Computed values

Task: estimate the r²SCAN+D3(BJ) result for the (1 0 0) surface plane of barium monosilicide (BaSi) (Cmcm, #63) (7.4 Å film).
Answer: vacuum work function 3.20 eV

Q: What does PBEsol give for the (1 0 0) surface plane of TiGaSb (Fdd2, #43) (3.9 Å film)?
A: The vacuum work function is 4.49 eV.

Task: estimate the PBE result for the (110) surface of Ni2HgSi (P4/mmm) (8.1 Å film).
Answer: vacuum work function 4.60 eV

Task: estimate the PBE result for the (0 1 0) surface plane of K2CuAs (Cmcm, #63) (11.4 Å film).
Answer: vacuum work function 2.68 eV

Q: What does r²SCAN give for the (1 0 0) surface plane of nickel monosilicide (NiSi) (Pmmn, #59) (5.9 Å film)?
A: The vacuum work function is 4.97 eV.
When NiSi (Pnma) is measured, the work function is 4.82 eV.

Q: What does RPBE give for the (0 0 1) surface plane of rock salt scandium monoantimonide (Fm-3m, #225) (14.7 Å film)?
A: The vacuum work function is 4.20 eV.

Q: What does PBE give for a (100)-oriented slab of CaCO (about 9 Å thick)?
A: The vacuum work function is 2.64 eV.

Q: What does PBEsol give for the (1 1 0) surface plane of AuIn4 (Ccce, #68) (8.3 Å film)?
A: The vacuum work function is 4.02 eV.

Q: What does PBEsol give for an ultrathin sheet of TaMoS4?
A: The vacuum work function is 6.01 eV.

Q: What does LDA give for the (10-10) surface plane of Ti3CN2 (P-3m1, #164) (10.5 Å film)?
A: The vacuum work function is 4.11 eV.

Q: What does PBE+D3 give for the (0 1 0) surface plane of Si3GeC2 (Cc, #9) (5.1 Å film)?
A: The vacuum work function is 4.96 eV.

Task: estimate the PBE result for the (1 0 0) surface plane of Pt3Ni4 (C2/m, #12) (5.3 Å film).
Answer: vacuum work function 5.17 eV

Task: estimate the PBEsol result for the (1 0 0) surface plane of Ba2Mn2OSe2F2 (I4/mmm, #139) (8.5 Å film).
Answer: vacuum work function 2.96 eV

Task: estimate the LDA result for the (001) surface of Co2Ni3 (Immm) (18.4 Å film).
Answer: vacuum work function 4.29 eV

Task: estimate the vdW-DF-cx result for a (100)-oriented slab of vanadium(IV) oxide (VO2) (about 11 Å thick).
Answer: vacuum work function 5.86 eV

Q: What does PBE give for a sheet of SnNbVS6 (Cm) (1 layer)?
A: The vacuum work function is 5.94 eV.

Task: estimate the PBE result for the (11-20) surface of TiS (P-6m2) (8.2 Å film).
Answer: vacuum work function 3.69 eV

Task: estimate the r²SCAN result for the (010) surface of WNb (Cmmm) (13.7 Å film).
Answer: vacuum work function 4.66 eV

Task: estimate the PBEsol result for the (1 0 0) surface plane of PdNiSi2 (Pmn2_1, #31) (5.1 Å film).
Answer: vacuum work function 4.57 eV

Task: estimate the PBEsol result for the (11-20) surface of AgInSTe (R3m) (5.9 Å film).
Answer: vacuum work function 4.76 eV

Task: estimate the LDA result for the (11-20) surface plane of PtNiTe2 (R3m, #160) (7.8 Å film).
Answer: vacuum work function 4.93 eV

Q: What does PBE give for the (1 1 0) surface plane of YCu (Pm-3m, #221) (7.4 Å film)?
A: The vacuum work function is 3.22 eV.

Q: What does LDA give for the (110) surface of NiMg (Pm-3m) (10.6 Å film)?
A: The vacuum work function is 3.96 eV.

Q: What does PBE give for a (0001)-oriented slab of tungsten silicide (WSi2) (about 9 Å thick, with Mo for the outermost W)?
A: The vacuum work function is 4.18 eV.

Task: estimate the PBE result for the (0 0 1) surface plane of Ni2GeSi (P2_1, #4) (4.6 Å film).
Answer: vacuum work function 4.45 eV

Q: What does r²SCAN+SOC give for the (1 1 0) surface plane of ScTaRu2 (Fm-3m, #225) (6.7 Å film)?
A: The vacuum work function is 4.36 eV.

Q: What does rev-vdW-DF2 give for the (0 0 1) surface plane of rock salt lanthanum monoantimonide (Fm-3m, #225) (13.1 Å film)?
A: The vacuum work function is 4.00 eV.

Q: What does PBEsol give for the (11-20) surface plane of Ge3C (R3m, #160) (5.5 Å film)?
A: The vacuum work function is 4.67 eV.

Task: estimate the PBEsol result for the (010) surface of Sn2PbSi (P21/m) (8.9 Å film).
Answer: vacuum work function 4.51 eV

Q: What does r²SCAN give for the (10-10) surface plane of NiAs-type vanadium monophosphide (P6_3/mmc, #194) (10.7 Å film)?
A: The vacuum work function is 4.81 eV.

Task: estimate the PBEsol result for the (110) surface of RuO2 (I41/amd) (6.7 Å film).
Answer: vacuum work function 4.74 eV
In the lab, RuO2 (P42/mnm) shows a work function of 5 eV (approximate, electrode).

Task: estimate the PBE result for the (10-10) surface of alpha-Ta2C (P-3m1) (8.0 Å film).
Answer: vacuum work function 3.18 eV